Mg3BiSb in P21/m (at 300 K) was studied in r²SCAN+rVV10, where its lattice thermal conductivity κ_L of an individual 100 nm crystallite along the a axis equals 0.87 W/m-K, its lattice thermal conductivity κ_L of an individual 100 nm crystallite along the b axis equals 2.2 W/m-K and its lattice thermal conductivity along the c axis within a single 100 nm grain equals 1.1 W/m-K.
Within PBEsol + spin-orbit coupling, MgPdPt₄Sb in No. 123 is found to have a resistivity ρ_a at T = 300 K of 14 micro-ohm cm and a ρ (I ∥ c) at 300 K of 14 micro-ohm cm.
Within r²SCAN + spin-orbit coupling, electrons in CuMg₁₄AlO₁₆ in No. 123 (remark: The undoped crystal's own electrons and holes change the coefficient by 10 μV/K or more up to 10¹⁸ per cm³ at 900 K, and the second set's often at heavier doping and lower temperature too. Those values hang on the gap, and on giving electrons and holes the same relaxation time. r2SCAN usually makes a gap too narrow. HSE06 gives these bands a gap of 2.36 eV) is found to have a Seebeck coefficient (1e+18 cm⁻³ doping, 300 K) of -362 μV K⁻¹, a Seebeck coefficient (1e+19 cm⁻³ doping, 300 K) of -176 μV K⁻¹ and a Seebeck coefficient (1e+20 cm⁻³ doping, 300 K) of -51 μV K⁻¹.
Electrons in BeAl₂SiN₄ in No. 121 was studied in r²SCAN + spin-orbit coupling, where its maximum S²σ/τ at 300 K for abs(S) ≥ 100 μV/K equals 2.8 ×10¹⁰ W/(m K² s) and its maximum S²σ/τ at 600 K for abs(S) ≥ 100 μV/K equals 19 ×10¹⁰ W/(m K² s).
Within DFT-r2SCAN, NiScON in No. 123 is found to have a 298 K rms displacement ⟨u_c²⟩^(1/2) of nitrogen atoms of 0.068 Å and an rms vibrational amplitude of nitrogen in a direction perpendicular to c at 298 K of 0.060 Å.
Holes in ZrOTe in No. 129 was studied in HSE06 + spin-orbit coupling, where its Seebeck coefficient (1e+18 cm⁻³ doping, 300 K) equals 410 μV K⁻¹, its Seebeck coefficient (1e+19 cm⁻³ doping, 300 K) equals 222 μV K⁻¹, its Seebeck coefficient (1e+20 cm⁻³ doping, 300 K) equals 105 μV K⁻¹ and its Seebeck coefficient (1e+21 cm⁻³ doping, 300 K) equals 50 μV K⁻¹.
Within r²SCAN+rVV10, CdZnTeSe in No. 24 (temperature: 300 K) is found to have a cutoff frequency for 50% of the phonon heat transport of 28 1/cm and a cutoff frequency for 90% of the phonon heat transport of 79 1/cm.
Na₂Co(HPO₃)₂ in No. 19 was studied in r²SCAN+U, where its phonon free energy at 50 K equals 107 meV per atom, its phonon free energy at 100 K equals 105 meV per atom, its phonon free energy at 200 K equals 96 meV per atom, its phonon free energy at 298 K equals 81 meV per atom, its phonon free energy at 600 K equals 3 meV per atom and its phonon free energy at 1000 K equals -150 meV per atom.